First-principles data

* Tl2SnTe5 (Fmmm), neutral Tl_Te (site 2 of 4), 32 atoms per supercell, pure elements as reference: PET-OMAD-S (machine-learned potential) energy of formation 0.0 eV
* ScHfPd6 (P4/mmm), Au_Pd (next to 4 Hf and 8 Pd), site fraction 1/24: DFT (PBEsol) (remark: doubtful: the average over energy may be far from the value at the Fermi level itself, and can even change the other way) electronic DOS in a window of about ±0.4 eV centered on the Fermi energy 0.245 states/eV per atom
* Ta7Ir6 (R-3m): DFT (r2SCAN) cell length a 5.254 Å, c-axis length 26.76 Å, D_calc 18.85 g/cc, average nearest-neighbor distance 2.662 Å, smallest interatomic separation 2.588 Å
* NaRhS2 (R-3m), neutral V_S, 28 atoms/cell: HISS computed largest gap near EF 1.581 eV, computed energy separation between the highest filled and lowest empty states 1.581 eV